Computed values

We ran r2SCAN meta-GGA on La2MgPt2Al3 in Cm and found that its width of hyperbolic range is 0.00 eV and its mean interband ε2 from 800 to 2500 nm is 31.
We ran r²SCAN+rVV10 on La3Bi2Se in Immm and found that its field gradient Vzz (Bi) is -1.36 ×10²¹ V/m², its field gradient's asymmetry (Bi) is 0.52, its quadrupole coupling size (Bi) is 13.9 MHz, its highest NQR line (Bi) is 2.27 MHz, its field gradient Vzz (Se) is -2.01 ×10²¹ V/m² and its field gradient's asymmetry (Se) is 0.38.
We ran r2SCAN meta-GGA on HfNbAs2Te2 in Imm2 and found that its electrons per atom (filled shells, Hf 5d) is 3.1, its band centre from the Fermi level (filled shells, Hf 5d) is -3.39 eV, its electrons per atom (filled shells, Nb 4d) is 4.2, its band centre from the Fermi level (filled shells, Nb 4d) is -3.17 eV, its electrons per atom (filled shells, As 4s) is 1.7 and its band centre from the Fermi level (filled shells, As 4s) is -11.24 eV.
When Heusler ScCu2Ga in Fm-3m is calculated with r2SCAN meta-GGA, the mean Bader basin volume (Sc) is 10.3 Å³, the mean Bader basin volume (Cu) is 15.4 Å³ and the mean Bader basin volume (Ga) is 16.5 Å³.
We ran r²SCAN+rVV10 on CuAlBr2Cl2 in C2 and found that its volume is 25.7 Å³ per atom.
When TiTaSnC in P-6m2 is calculated with r2SCAN meta-GGA, the bulk modulus is 167 GPa.
When Pd12Bi3Te in P4/mmm is calculated with r2SCAN meta-GGA, the interband ε2 (3 eV) is 12 and the interband ε2 (5 eV) is 7.6.
We ran r²SCAN+rVV10 on PbUF7 in P-1 and found that its mean Bader basin volume (Pb) is 21.2 Å³, its mean Bader basin volume (U) is 14.9 Å³ and its mean Bader basin volume (F) is 13.4 Å³.
When Y6GaAs2 in P-62m is calculated with r²SCAN+rVV10, the site moments (Ga) is -0.09 μB.
We ran r2SCAN meta-GGA on YZn in Pnma and found that its elastic constant (C11) is 82.8 GPa, its elastic constant (C12) is 49.6 GPa, its elastic constant (C13) is 38.9 GPa, its elastic constant (C22) is 109 GPa, its elastic constant (C23) is 40.0 GPa and its elastic constant (C33) is 124 GPa.
We ran r²SCAN+rVV10 on AgCuIn2Se4 in I-4 and found that its hole mass (in the ab plane) is 0.82 m_e and its hole mass (along c) is 0.70 m_e.
When TiNi4Al3 in P4/mmm is calculated with r2SCAN meta-GGA, the energy of formation is -0.63 eV per atom.